Calculated properties

formula	system	theory	remark	log10 of the net rate per site in s⁻¹, ignoring competing reactions (150 °C)	log10 of the net rate per site in s⁻¹, ignoring competing reactions (250 °C)	log10 of the net rate per site in s⁻¹, ignoring competing reactions (350 °C)	log10 of the net rate per site in s⁻¹, ignoring competing reactions (450 °C)
a-HfO2 (6.7 OH/nm²)	reaction SiH3(nBu) → SiH2(nBu)* + H* (with one of the surface's OH pulled off it and onto the Si in the product's settled form, so that the unit has no bond to the surface; SiH3(nBu) = butylsilane), in-plane cell area 1.19 nm², pressure of the gas 10 Pa	transition-state theory on optB88-vdW//r2SCAN+rVV10	r2SCAN+rVV10 missed its lab check on sticking probabilities; a product has no bond to the surface, and might desorb; one patch of a glass that a learned potential made; the product can fall back, so it assumes a further step that takes 1 s; with estimated vibrations	-11.5	-12.3	-12.8	-13.1